Calculated properties

- bare SnO2(110) in the rutile structure, ordered monolayer of the thiol C12H10S (R-SH → RS* + H*, R = biphenyl-4-yl, H* on a surface anion), 2.33 molecules per nm², 1 per cell: BEEF-vdW on rev-vdW-DF2 geometries (remark: not checked against measurements; sensitive to the slab's thickness) reaction energy per molecule relative to the uncoated surface and gas-phase molecules (negative = favorable) -2.14 eV
- homogeneous gas reaction WCl5 + GeH2 → W(GeH2Cl)Cl4 (bond insertion): CCSD(T)//ωB97X-D3(BJ) (remark: the same calculation in ωB97M-V missed its lab check on transition metals' reaction enthalpies; strong spin-orbit coupling is left out; the bond is only partly broken in the product) ΔH_rxn at 298 K -193.6 kJ mol⁻¹
- clean Si0.5Ge0.5(100)-p(2×2) with buckled dimers, Br atom (bonded to Si of the surface) of reacted HBr (split into Br (on Si) and H (on Ge)), coverage 0.82 per nm²: r2SCAN ΔSCF on r2SCAN+rVV10 geometries (remark: its lab check passed, but had no case like this; one random arrangement of the alloy; other products may be lower) Br 3d5/2 core-level binding energy (CLBE, from the surface's pre-adsorption vacuum level, aligned to one measured peak) 74.05 eV
- the reaction SiCl2OC(CH3)(CHC(CH3)(O))* → acac* + SiCl2* on Sc/Si-terminated ScSi(010) (axes c < a < b), acac: acetylacetonate: optB88-vdW//rev-vdW-DF2 (remark: the same calculation in rev-vdW-DF2 missed its lab check; the barrier may be too low, as DFT didn't follow the whole path) E_TS − E_IS, with the adsorbed reactant as initial state 0.84 eV
- (10-14) FeCl2, reaction Fe* + CH3CN(g) → Fe(CH3CN)* at a top Fe atom (originally bonded to 5 Cl), 1.50 nm² cell: HSE06-D3(BJ)//r2SCAN+rVV10 (remark: not checked against measurements) reaction energy ΔE for taking up the ligand -0.78 eV
- a-TiSi2O6, one NH3 molecule, at one cell's bottleneck, in a ring of 5 Ti, 7 Si and 12 O atoms, centred 1.95 Å from the nearest atom of the undisturbed glass, closest contact H to O 2.20 Å: PBE0-D3(BJ) on r2SCAN+rVV10 geometries (remark: not checked against measurements; a learned potential made the glass; a lower path may be missing) overall permeation barrier along the optimal minimum-energy path (MEP) through the glass, referenced to the isolated gas species 0.15 eV, diffusion activation energy E_D (maximum along the most favourable pathway through the glass, measured from the most stable site) 1.24 eV
- the aqueous cleavage of the Si-H bond of SiH-H on an edge of a ten-atom cage cut from silicon and capped with H, as on a (100) face (a cluster model of silicon) by HF with H3O⁺, 3 further explicit waters, etchant at 1 mol/L, its parts already together, direct path with no adduct: ωB97M-V/C-PCM//B3LYP-D4 (remark: this method missed its lab check) Gibbs free energy barrier at 25 °C (largest rise from the reactants or any preceding minimum) 114.2 kJ mol⁻¹, log10 of the per-bond transition state theory rate in s⁻¹ at 25 °C with 1 M preformed etchant complex -7.2
- N2 adsorbate on the (110) face of chlorinated rutile TiO2, 2.6 terminal Cl/nm² and 2.6 bridging Cl/nm², coverage 0.87 per nm², intact: RPBE-D3//r2SCAN+rVV10 (remark: not checked against measurements; depends on the slab's thickness) E_slab+ads − E_slab − E_ads,free -0.27 eV